Calculated properties

1. rhombohedral In4AuRh2 (space group R-3m): r2SCAN plasma frequency 5.01 eV, rms Fermi velocity 7.09 ×10⁵ m/s, resistivity times mean free path 14.6 ×10⁻¹⁶ Ω m², lowest plasma frequency 4.14 eV, highest plasma frequency 5.39 eV, resistivity times mean free path along best axis 13.0 ×10⁻¹⁶ Ω m²
2. monoclinic ZrGaF5 (space group C2/c): r2SCAN volume 17.6 Å³/atom
3. tetragonal Pt9PdFe2 (space group P4/mmm): r2SCAN resistivity times mean free path along worst axis 14.5 ×10⁻¹⁶ Ω m², spin polarisation of current 2 %
4. ZrGeTeSe3 (space group Cmc21): r2SCAN+rVV10 hole density of states mass 0.62 m_e, effective density of valence states at 300 K 1.2e+19 per cm³, distance to the next valence band 0.37 eV
5. tetragonal ZnPdIrHf (space group I-4m2): r2SCAN absorption of a small sphere in water (400 to 700 nm) 15 μm²/μm³, absorption of a small sphere in water (700 to 1350 nm) 4.2 μm²/μm³
6. monoclinic HoSeO3F (space group P21/c): HSE06 (remark: 4f levels left out) theoretical band gap 5.86 eV
7. monoclinic MnLi2P2O7 (space group P21/c): r2SCAN+U mean spins with what they induce (Mn) 5 μB
8. tetragonal MgY4La5 (space group P4/mmm): r2SCAN states at the Fermi level 0.93 per eV per atom